{"formula": "Sc2Co2RuIr", "sg": "C2/m, monoclinic", "xc": "r2SCAN", "remark": "doubtful: the reference from which the result counts may be unsound", "Sc2Ru3Ir–Sc2Co3Ir mixing energy (R-3m endmembers as reference) [meV per atom]": -89.23}